{"formula": "gaseous Mo(MeCp)(CO)2", "case": "name: dicarbonyl(methylcyclopentadienyl)molybdenum", "xc": "r2SCAN-D4//ωB97X-D3(BJ)", "remark": "not checked against measurements", "vertical electron affinity [eV]": 1.37, "adiabatic electron affinity [eV]": 1.62, "anion vertical detachment energy [eV]": 1.86}
{"formula": "AlH3(N(CH3)3) adsorbed at the Al/Ir-terminated (110) face of IrAl", "xc": "optB88-vdW//rev-vdW-DF2", "remark": "the same calculation in rev-vdW-DF2 missed its lab check", "adsorption energy (negative if bound) [eV]": -3.49, "formation energy (against Al(s), CH4(g), NH3(g) and H2(g)) [eV]": -1.10}
{"formula": "Sr-doped polar orthorhombic HfO2 (Pca2₁) with Sr on 3.12% of cation sites and charge-compensating vacancies on 1.56% of O sites", "case": "uniform switching with polar-spacer interchange, (111) film, ε_biax = +1%, one quasirandom Hf31SrO63 cell", "xc": "LDA", "remark": "the same calculation in r2SCAN+rVV10 missed its lab check; another path to the same state is lower; real films switch at far lower fields", "intrinsic coercive field from the path's steepest slope (forward) [MV/cm]": 14.8, "intrinsic coercive field from the path's steepest slope (backward) [MV/cm]": 14.5}
{"formula": "wurtzite cadmium(II) selenide", "sg": "P63mc", "case": "selenium-site nitrogen (N(Se))", "xc": "DD-RSH-CAM", "remark": "spin-orbit coupling matters here, and is left out; a charge may not be stable; a lower state may be missing; this method missed its lab check", "transition level above valence band (+3/+2) [eV]": 0.11, "transition level below conduction band (+3/+2) [eV]": 1.99, "transition level above valence band (+2/0) [eV]": 0.25, "transition level below conduction band (+2/0) [eV]": 1.85}
{"formula": "amorphous oxide of In and Ga in the atomic ratio 1:5", "case": "O atom (bonded to 2 In and 1 Ga; 2.66 Å from the defect) at interstitial H (charge -1; as a hydroxyl; nearest metals Ga at 2.5 Å, In at 2.5 Å, Ga at 2.5 Å, Ga at 2.8 Å and In at 2.9 Å)", "xc": "r2SCAN", "remark": "not checked against measurements; a learned potential made the glass; metals trap two of the electrons, and in HSE06 such forms are almost never as stable as charge +1; without the cell's charged background, about 0.2 eV higher per unit of positive charge; with the core hole its sign may differ", "initial-state O 1s binding-energy shift (relative to its element's mean in the defect-free film) [eV]": -0.53, "initial-state O 1s binding-energy shift (relative to the same atom without the defect) [eV]": -0.25}
{"formula": "Si2N2O", "sg": "Cmc21", "case": "H migration by the interstitial mechanism, path: the lowest for long-range travel along one line, charge -1", "xc": "HSE06", "remark": "a rival form or path lies close; not checked against measurements", "lowest principal value of the saddle's elastic dipole less the ground state's orientation average (positive if it expands the crystal) [eV]": -8.3, "middle principal value of the saddle's elastic dipole less the ground state's orientation average (positive if it expands the crystal) [eV]": -3.4, "highest principal value of the saddle's elastic dipole less the ground state's orientation average (positive if it expands the crystal) [eV]": -1.3}
{"formula": "gaseous GaH(OMe)2", "case": "name: hydridodimethoxogallium", "xc": "PBE0-D3(BJ)//ωB97X-D3(BJ)", "remark": "not checked against measurements", "vertical ionization energy [eV]": 9.57, "adiabatic ionization energy (the cation is rearranged) [eV]": 8.72, "adiabatic electron affinity [eV]": 0.43, "anion vertical detachment energy [eV]": 1.54}
{"formula": "(001)Si/SiO2 structure (model no. 2)", "case": "Si atom (bonded to 3 Si at 2.35 to 2.41 Å; 0.0 Å from the defect's centre; 0.9 Å into the Si from the interface) at a Si dangling bond (backed by three Si, a model of the Pb1 centre) (charge -1; 0.9 Å into the Si from the interface) in a stack", "xc": "PBEsol ΔSCF on HSE06 geometries", "remark": "atoms' shifts narrowly missed their lab check; one small model of the interface; the frozen core made Si's shifts 12% too large in test molecules", "core-level Si 2p binding-energy shift (relative to the mean line inside the Si without the defect) [eV]": -1.30, "initial-state part of the Si 2p shift (relative to the mean line inside the Si without the defect) [eV]": -1.31, "final-state (screening) part of the Si 2p shift (relative to the mean line inside the Si without the defect) [eV]": 0.01}
{"formula": "single Mn atom on free-standing graphene with a six-atom vacancy (one ring removed) whose 6 edge atoms are each terminated by one F", "xc": "rev-vdW-DF2 on r2SCAN+rVV10 geometries", "remark": "not checked against measurements; the top is a crossing of two electronic states; a trap on the path costs more to leave", "barrier to pass through the sheet from where it lands [eV]": 1.04}
{"formula": "amorphous CaMgSi2O6", "case": "reaction Ca-O + H2O → Ca-OH + H-O of one molecule with one Ca-O bond, at one 2.27 Å bond picked as typical, with the attacked Ca bonded to 6 O, and the leaving O to 1 Si and 2 Ca at angles of 117° and 135° to the bond, with the molecule beside it, before it reacts", "xc": "r2SCAN+rVV10", "remark": "a learned potential made the glass; other bonds change too", "Bader charge of the attacked Ca [e]": 1.62, "Bader charge of the leaving O [e]": -1.57, "Bader charge of the molecule's O [e]": -1.35, "Bader charge of the transferred H [e]": 0.66}
{"formula": "dissociation of adsorbed SiH2I2 into adsorbed SiHI2 and H on Ni/Si-terminated NiSi(111) at a preadsorbed Si coverage of 2.6 nm⁻²", "case": "slab cell with a surface area of 1.16 nm²", "xc": "RPBE//rev-vdW-DF2", "remark": "the clean surface's value is doubtful; DFT didn't follow the whole path; it binds differently on the clean surface", "energy of the transition state less that on the clean surface, both relative to the gas [eV]": 1.18}
{"formula": "O_i in a-In-Ga-Zn-O (In:Ga:Zn = 1:1:2)", "case": "at a site where it rests at charge 0 as a peroxide ion, with O bonded to Zn at 1.96 Å, In at 2.16 Å, and O bonded to Zn at 2.00 Å, Zn at 2.25 Å, Fermi level at the conduction band minimum, against ½O2", "xc": "HISS", "remark": "a learned potential made the glass; not checked against measurements, and a related check on crystals missed; one site in one model", "formation energy (charge 0) [eV]": 0.83, "formation energy (charge -2) [eV]": -1.67}
{"formula": "wurtzite aluminium nitride", "case": "aluminum-on-nitrogen antisite defect (Al(N)), charge +2, atom: Al with 2 N at 2.08 to 2.18 Å and 4 Al at 2.25 to 2.69 Å, part of the defect", "xc": "r2SCAN", "remark": "leaves out electrons in basins with no nucleus", "Bader charge of Al (ground state) [e]": 0.38, "change in the Bader charge of Al (from the perfect crystal) [e]": -2.02}
{"formula": "wurtzite ZnO", "sg": "P63mc", "case": "N on O's site, charge +2, spin 1/2, about Cs symmetry, nucleus: O with 1 N at 1.36 Å and 1 Zn at 2.00 Å, 1.36 Å from the atom with the most spin", "xc": "r2SCAN on HSE06 geometries", "remark": "this charge is never the stable one; in a test radical the isotropic part was over 25% off the all-electron value", "isotropic ¹⁷O hyperfine coupling a [MHz]": -50.3, "axial ¹⁷O hyperfine coupling b (A∥ = a + 2b) [MHz]": -57.2}
{"formula": "bare cubic TaN(100), distorted", "case": "C atom (in C2H6N; bonded to 3 H and N; one of 2 alike) of reacted SiMe3(NMe2) (split into C3H9Si (on N) and C2H6N (on Ta)), coverage 0.65 per nm²", "xc": "PBEsol ΔSCF on r2SCAN+rVV10 geometries", "remark": "its lab check passed, but had no case like this; the thin slab distorts; the surface is metastable, as it has a lower form; the slab is probably too thin, so it may be 0.4 eV off; other products may be lower", "core-level C 1s binding energy (from the Fermi level, calibrated to one measured line) [eV]": 285.80}
{"formula": "hafnium zirconate", "sg": "Pc", "case": "oxygen-site carbon (C(O)), polar orthorhombic phase, Hf and Zr in alternate (001) planes, charge +1, spin 1/2, on the O site with 2 Hf and 2 Zr at a mean 2.19 Å, about C1 symmetry, nucleus: O with 2 Hf at 2.13 to 2.23 Å and 2 Zr at 2.15 to 2.24 Å, 2.79 Å from the atom with the most spin", "xc": "r2SCAN on HSE06 geometries", "remark": "this charge is never the stable one; in a test radical the isotropic part was over 25% off the all-electron value", "isotropic ¹⁷O hyperfine coupling a [MHz]": -9.17, "axial ¹⁷O hyperfine coupling b (A∥ = a + 2b) [MHz]": -3.11}